bare a-InGaZnO$_4$ surface, Zn atom (in C2H5Zn; bonded to C, and to 2 O of the surface) of reacted ZnEt2 (split into C2H5Zn (on O) and C2H5 (on In)), adsorbed at a surface density of 0.86 × 10¹⁴ per cm² | HSE06 ΔSCF on r2SCAN+rVV10 geometries (remark: not checked against measurements; one small patch, and a learned potential made the glass; other products may be lower) | core-level Zn 2p3/2 binding-energy shift (relative to Zn bonded to 2 C in gaseous ZnEt2): -1.15 eV
hydroxylated wurtzite ZnO(0001) (5.6 bridging OH/nm²), surface Zn atom (bonded to 3 O, and to C of the adsorbate; 1.0 Å below the adsorbate-free surface's top heavy atom) beside reacted InMe3 (split into C2H6In (on O) and CH3 (on Zn)), adsorbed at a surface density of 0.92 × 10¹⁴ per cm² | r2SCAN ΔSCF on r2SCAN+rVV10 geometries (remark: its lab check passed, but had no case like this; the slab has an unscreened polarization field; the slab's own field lowers the top's lines by roughly 0.2 eV against the substrate's; other products may be lower) | Zn 2p3/2 relative binding energy (substrate line set to zero): -0.07 eV | initial-state contribution to the substrate-referenced zinc 2p3/2 binding-energy shift: 0.17 eV